RPBE ΔSCF on r2SCAN+rVV10 geometries gives a Ru atom (in C14H17Ru; bonded to 8 C, and to 2 Al and Ru of the surface) of reacted Ru(EtCp)2 (split into C14H17Ru (on Al and Ru) and H (on Ru)) on bare RuAl(110) (coverage 1.00 per nm²) (remark: its lab check passed, but had no case like this; its calibration, in a metal, may not carry over; other products may be lower; less sure for a transition metal in a compound) a Ru 3d5/2 BE (vs. E_F, one-point calibration to experiment) of 280.00 eV.
r2SCAN ΔSCF on r2SCAN+rVV10 geometries predicts that a surface Ru atom (bonded to 9 Ru, and to N of the adsorbate; 0.1 Å above the adsorbate-free surface's top heavy atom; one of 3 alike) beside adsorbed atomic N on bare Ru(0001) surface (surface coverage 0.99 nm⁻²) has a Ru 3d5/2 BE (vs. E_F, one-point calibration to experiment) of 279.97 eV, an E_B(Ru 3d5/2) − E_B(substrate Ru 3d5/2) of -0.02 eV, an initial-state component of the Ru 3d5/2 binding energy shift with respect to the substrate line of 0.01 eV and a ΔBE_final(Ru 3d5/2) vs. substrate peak of -0.03 eV.